Computed values

monoclinic silicon monotelluride (SiTe) in C2, +0.5% axial strain in the [100] direction / HSE06+D3 / cell volume per atom 31.1 A^3/atom
Ir5CuAl4 in P4/mmm, -0.5% biaxial strain in the (001) plane / r2SCAN meta-GGA / cell volume per atom 13.2 A^3/atom